First-principles data

Calculations on PrRhS3 (Cmcm, no. 63) with DFT-r2SCAN yield a bulk elastic modulus of 110 GPa.

Calculations on Hg8P2Se7 (P2221) with DFT-r2SCAN yield a magnetic moment per atom of 0.00 μ_B/atom.

With r2SCANh, we obtain for La16In14HfRuO48 (P-1, no. 2) an atomic volume of 13.9 Å³/atom.

Calculations on FeRhAl2 (I4/mmm, no. 139) with DFT-r2SCAN yield a modulus of rigidity of 93 GPa and a Young's modulus of elasticity of 236 GPa.

With DFT-r2SCAN, we obtain for KAlAs2S5 (P1, no. 1) an E_form of -0.75 eV atom⁻¹.

Experimentally, NiO (Fm-3m) has a band gap of 3.6 eV. Calculations on rock-salt NiO with DFT-HSE06 yield a calculated energy band gap of 4.58 eV.

Calculations on CaCo(BO3)2 (R-3, no. 148) with DFT-r2SCAN yield an atomic volume of 9.8 Å³/atom.

Calculations on Ba2ZrTiS6 (P2_1/c, no. 14) with r2SCAN+rVV10 yield an atomic volume of 23.4 Å³/atom.